Computed values

Al3Zr2 (Fdd2, orthorhombic), r²SCAN geometry, c < a < b setting by r2SCAN + spin-orbit coupling → mean Fermi velocity v_F 4.07 ×10⁵ m/s
the gas-phase reaction GaCl3(NMe3) → GaCl3 + NMe3 by a collision-limit estimate on CCSD(T)//PBE0-D3(BJ) (remark: not checked against measurements) → log10 of an upper bound on the high-pressure rate constant in s⁻¹ at 200 °C 0.4, log10 of an upper bound on the high-pressure rate constant in s⁻¹ at 300 °C 3.6, log10 of an upper bound on the high-pressure rate constant in s⁻¹ at 400 °C 5.8
gas-phase reaction Rh(acac)3 + H2 → RhH(acac)2 + Hacac, acac: acetylacetonato by ωB97M-V//PBE0-D3(BJ) (remark: not checked against measurements) → ΔH_298K for the reaction 58.9 kJ mol⁻¹, G(products) − G(reactants) at 298 K and 1 bar 29 kJ mol⁻¹, G(products) − G(reactants) at 500 K and 1 bar 7 kJ mol⁻¹, G(products) − G(reactants) at 700 K and 1 bar -14 kJ mol⁻¹
reaction Mo((CH3)3CN)2(N(CH3)2)2* → Mo((CH3)3CN)(N(CH3)2)2* + (CH3)3CN* on Si-terminated tetragonal MoSi2(112) precovered with 15.7 Si per nm², slab cell with a surface area of 1.65 nm² by r2SCAN+rVV10//rev-vdW-DF2 (remark: the same calculation in rev-vdW-DF2 missed its lab check on clean surfaces' barriers; the surface itself rearranges; the layer rearranges into a lower form than its reference; the search may have missed a lower arrangement of the layer; the layer is metastable; only an estimate, as no saddle converged) → transition-state energy relative to the adsorbed reactant 1.59 eV, apparent activation energy relative to the gas-phase reactant -1.76 eV